Calculated properties

[PBE0-D3(BJ)] gas-phase reaction TiCp(OMe)3 + H2 → TiCpH(OMe)2 + MeOH: absolute value of the TS imaginary frequency = 1052 cm⁻¹, H-H distance of the breaking bond at the TS = 1.047 Å, r‡(Ti···O), breaking = 2.075 Å, internuclear distance of the partially formed O-H bond in the activated complex = 1.174 Å, internuclear distance of the partially formed Ti-H bond in the activated complex = 1.934 Å
[r2SCAN+rVV10] rutile TiO2 with 2 Al for Ti and 1 O vacancy in 8 formula units, lowest arrangement found, (001) film clamped to the lattice of RuO2, space group Cm (remark: not checked against measurements): average Al–ligand bond length = 1.863 Å, shortest nearest-neighbour bond length at Al sites = 1.781 Å, CN_eff(Al) = 5.5, largest aluminum shift from the ideal position = 0.28 Å, average Ti–ligand bond length = 1.921 Å, shortest nearest-neighbour bond length at Ti sites = 1.756 Å